* Nb4Ta3C3N4 (space group P3m1): PBEsol+DMFT largest persistent d-electron local moment in the paramagnet 0.119 μ_B, highest instantaneous on-site magnetic moment of the d electrons 1.630 μ_B
* CrNbTe5 (space group P2_1/m): PBEsol+DMFT largest persistent d-electron local moment in the paramagnet 3.229 μ_B, highest instantaneous on-site magnetic moment of the d electrons 3.462 μ_B
* PdTa (space group P4/nmm), (110) slab, 9.3 Å slab: PBEsol+DMFT largest persistent d-electron local moment in the paramagnet 0.016 μ_B, highest instantaneous on-site magnetic moment of the d electrons 0.822 μ_B, ratio of the quasiparticle effective mass to the band mass 1.009
* LaRhNiSi2 (space group I-4m2), Al substituting for Ni, 1 in 5: PBEsol+DMFT largest persistent d-electron local moment in the paramagnet 0.125 μ_B, highest instantaneous on-site magnetic moment of the d electrons 1.179 μ_B
* AgFe2S3 (space group P2_1/c), (001) slab, 10.6 Å slab: PBEsol+DMFT largest persistent d-electron local moment in the paramagnet 2.216 μ_B, highest instantaneous on-site magnetic moment of the d electrons 2.595 μ_B
* Ga2NiRh4Mn (space group P4/mmm), V_{Ga}^× center (site 1 of 2), calculated in a cell of 32 atoms: PBEsol+DMFT largest persistent d-electron local moment in the paramagnet 3.813 μ_B, highest instantaneous on-site magnetic moment of the d electrons 3.947 μ_B
* RuCr3V2Mn2 (space group Pmmm): PBEsol+DMFT largest persistent d-electron local moment in the paramagnet 1.845 μ_B, highest instantaneous on-site magnetic moment of the d electrons 2.613 μ_B
* Ir4Cr, (110) surface slab, approx. thickness: 8 Å, orientation: {210} (parent cubic basis), substitution: Co for outermost Ir: PBEsol+DMFT largest persistent d-electron local moment in the paramagnet 1.081 μ_B, highest instantaneous on-site magnetic moment of the d electrons 2.334 μ_B, ratio of the quasiparticle effective mass to the band mass 2.004
* Ni3Pt4CoSi8 (space group Pm): PBEsol+DMFT largest persistent d-electron local moment in the paramagnet 0.062 μ_B, highest instantaneous on-site magnetic moment of the d electrons 1.318 μ_B
* MnTeMoO6 (space group P2_12_12): PBEsol+DMFT (remark: not the ground state) largest persistent d-electron local moment in the paramagnet 4.840 μ_B, highest instantaneous on-site magnetic moment of the d electrons 4.856 μ_B
* MoAu4 (space group I4/m): PBEsol+DMFT largest persistent d-electron local moment in the paramagnet 1.698 μ_B, highest instantaneous on-site magnetic moment of the d electrons 2.464 μ_B
* TiV2, (110) film, about 9 Å thick, with Sc for the outermost Ti: PBEsol+DMFT largest persistent d-electron local moment in the paramagnet 0.537 μ_B, highest instantaneous on-site magnetic moment of the d electrons 2.035 μ_B, ratio of the quasiparticle effective mass to the band mass 1.358